First-principles data

With PBEsol, we obtain for the Bi$_{2}$GaIn(110) surface [I-42d] (6.9 Å thin film) an average DOS within approximately ±0.2 eV of the Fermi level of 0.124 states/eV per atom.

Calculations on the Ga$_{2}$NiRhLa(100) surface [P4/nmm] (8.5 Å thin film) with r²SCAN+rVV10 yield a surface formation energy of 1.64 J m-2.

Calculations on the point defect Li$_{\mathrm{Zn}}$ (site 1 of 3) in Zn$_{4}$La$_{2}$MgSi$_{3}$ [C222] (1/12 substitution) with HSE06 yield a ΔE$_{sub}$ of -0.65 eV.

Calculations on the point defect Bi$_{\mathrm{Te}}$ (site 1 of 3) in V$_{2}$Mo$_{2}$S$_{5}$Te$_{3}$ [P3m1] (1/9 substitution) with rVV10 yield an average DOS within approximately ±0.4 eV of the Fermi level of 0.456 states/eV per atom, a spin polarization P close to the Fermi level of -19.25 %, a cell spin magnetic moment of 4.497 μ_B and a largest atomic spin magnetic moment of 0.703 μ_B.

Calculations on In$_{2}$PSb [Amm2] with r²SCAN yield a mean atomic volume of 25.3 Å3/atom.

Calculations on the Pt$_{2}$Ti$_{2}$Mg(101) surface [P4/mbm] (9.6 Å thin film) with HSE12s yield a work function of 3.66 eV.

With r²SCAN+SOC, we obtain for Ca$_{3}$Sr$_{2}$Ba [P4/mmm] an average DOS within approximately ±0.2 eV of the Fermi level of 1.449 states/eV per atom.

Calculations on a two-dimensional structure of PtCoSe$_{4}$ [P2/m] (3-layer stack) with LDA yield a cleaving energy of 0.74 J m-2.